Computed values

TiRuTe [F-43m], As substituting for Te, 1 in 8 by r²SCAN -> cell length a 6.079 Å, average bond length at the dopant site (4 nearest neighbors) 2.594 Å, relative variation of the volume per atom -1.283 %
ZrTiSi2 [P21/m, monoclinic], (010) slab, 3.7 Å film by GGA-PBE -> electronic density of states near the Fermi level (within about 0.2 eV) 0.743 states/eV per atom